DFT results

Formula & System & Functional & Remark & Calculated mean energy of the lowest minority-spin impurity band in the gap (above the valence band edge) [eV] & Calculated bottom of the lowest minority-spin impurity band in the gap (above the valence band edge) [eV] & Calculated top of the lowest minority-spin impurity band in the gap (above the valence band edge) [eV] & Filling of the lowest minority-spin impurity band in the gap [%] & Share on Hg of the lowest minority-spin impurity band in the gap [%] & Share on Hg's neighbors of the lowest minority-spin impurity band in the gap [%] \\
\hline
GaN (P63mc) with Hg on 2.78% of the Ga sites (1.2×10²¹ cm⁻³) & periodic array of neutral dopants, at the undoped r2SCAN lattice, no spin-orbit coupling & HSE06 on r2SCAN geometries & not checked against measurements; the valence band edge is ill-defined & 0.20 & 0.01 & 0.80 & 75 & 15 & 42 \\